Formula	Space group	Case	Theory	Remark	Result
C	Fd-3m	Ir on C's site, charge 0, spin 1/2, about C3v symmetry, nucleus: C with 3 C at 1.49 to 1.52 Å and 1 Ir at 1.84 Å, 1.84 Å from the atom with the most spin, mean of 3 alike	r2SCAN on HSE06 geometries	in a test radical the isotropic part was over 25% off the all-electron value	isotropic ¹³C hyperfine coupling constant 0.64 MHz; b(¹³C) (where A∥ = a + 2b) 3.32 MHz
beta-silicon carbide	-	substitutional manganese on the silicon site, 3C polytype, charge -1, spin 2, about Cs symmetry, nucleus: C with 3 Si at 1.83 to 1.86 Å and 1 Mn at 2.01 Å, 2.01 Å from the atom with the most spin	DD-PBE0 on HSE06 geometries	-	isotropic ¹³C hyperfine coupling constant -9.91 MHz; b(¹³C) (where A∥ = a + 2b) -1.35 MHz; Voronoi spin population of the atom -0.023 electrons